Computed values

| Crystal | Symmetry | System | Method | Remark | Result |
|---|---|---|---|---|---|
| Sb diffusion along the (10-11)[1-210] symmetric tilt grain boundary in hcp Ru | - | - | PBEsol | the same calculation in r2SCAN missed its lab check | activation energy for migration of the Sb–vacancy pair on Ru sites along [1-210] 2.22 eV; activation energy for migration of the Sb–vacancy pair on Ru sites along [10-1-2] 2.96 eV |
| NH2/NH-terminated β-Si3N4(0001) (6.0 and 6.0 nm⁻², respectively) | - | reaction N-H* + Si(OMe)4 → N-Si(OMe)3* + MeOH (first ligand exchange), computational cell spanning 1.50 nm^2 | rev-vdW-DF2//r2SCAN+rVV10 | r2SCAN+rVV10 missed its lab check on barriers; a higher saddle may lie on the way | activation energy Ea measured from the adsorbed state 1.03 eV; ETS relative to the separated reactants 0.41 eV; transition-state energy relative to the adsorbed products 0.64 eV; overall ΔE‡ including the desorption step (greatest rise from any state to any that follows it) 1.03 eV |
| amorphous Ga-Zn oxide (Ga:Zn = 1:5) | - | Zn atom (bonded to 4 O at 1.95 to 2.04 Å), defect-free, quenched sample 5 | r2SCAN with semicore states | such values missed their lab check; a learned potential made the glass | zinc-67 quadrupolar coupling C_Q -17.4 MHz |
| GaInZnO4 | R3m | oxygen monovacancy (V_O), ordered structure, O site coordinated by 1 Ga and 3 In, neutral charge state, defect concentration 1×10²⁰ cm⁻³ | PBEsol (partly with r2SCAN force constants) + T-matrix and Boltzmann transport | the same calculation in r2SCAN missed its lab check; the real, disordered material conducts heat much less well; a lower structure may have been missed; this charge state may not be the stable one | κph(300 K) along c 12.1 W/m·K |